Cu2AlGaS4 (C2) by DFT (PBEsol) (remark: doubtful: it relaxed to a cell whose proportions differ from the given one's by over 8%) => volume 18.4 Å³/atom
Ca2RuIrO6 (C2/m) by DFT (PBEsol) (remark: doubtful) => volume 11.0 Å³/atom
CdK2GeSe3S (Cm, monoclinic) by DFT (PBEsol) => volume 26.0 Å³/atom
Ga2Ir2Ta2Zr (R-3m, rhombohedral) by DFT (r2SCAN) => volume 18.2 Å³/atom
ZnPbO2 (P4mm, tetragonal) by r2SCAN+rVV10 => volume 17.2 Å³/atom
HfTaGaC (P-3m1) by SevenNet-0 (machine-learned potential) => volume 15.5 Å³/atom
Be8Rb2AsP5 (P2/m, monoclinic) by DFT (PBEsol) => volume 16.2 Å³/atom
Pb3CuNb12 (Fm-3, cubic) by rVV10 => volume 19.2 Å³/atom